Computed values

formula  system  functional  remark  interlayer electron transfer (bottom to top) [×10¹² cm⁻²]
R-type MoS₂ homobilayer with AbA BcB stacking  at -1% biaxial strain, sites lettered from the bottom, anions in capitals  r2SCAN+rVV10  not checked against measurements  1.59
R-type WSe₂ homobilayer with AbA BcB stacking  under a vertical pressure of 4 GPa, sites lettered from the bottom, anions in capitals  r2SCAN+rVV10  not checked against measurements  3.25